Computed values

Compound; Space group; Functional; Remark; net magnetization [Bohr magnetons per atom]
LaTiSbO6; C2; r2SCAN; -; 0.00
Rb2MgF4; Fd-3m; r2SCAN; -; 0.00
ScOF; P213; r2SCAN; -; 0.00
SbAsTe3; P1; r2SCAN+rVV10; -; 0.00
AgFe(CO3)2; R-3; r2SCANh; -; 0.00
Y3IrI3; P21/m; r2SCAN; -; 0.00
SrMgSi2N4; P-62c; r2SCAN; -; 0.00
Li2B2O5; Cmcm; PBE; -; 0.00
V5Co2B12; Immm; r2SCAN; -; 0.00
Cr4Mn3As3; I4/mmm; PBE; -; 0.00
Sr8YNi; P-3m1; r2SCAN; -; 0.01
NH4PF4; C2/m; r2SCAN+D4; -; 0.00
FeMoO(PO4); C2/c; r2SCAN+U; -; 0.00
Zn2Sn2AsP3; R3m; r2SCAN; -; 0.00
LuBiCl6; Amm2; r2SCAN+rVV10; -; 0.00
Li17Mn7SeO25; C2; r2SCAN+U; the magnetic order is undecided; 0.44